formula  case  theory  remark  stable charge from the valence band maximum to the conduction band minimum of Si0.75Ge0.25 [e]
O vacancy near the interface of SiO2 on Si-strained Si0.75Ge0.25(001)  5.6 Å into the amorphous SiO2 from interface 1  HSE06  one site in one model; shallow levels aren't counted  0.00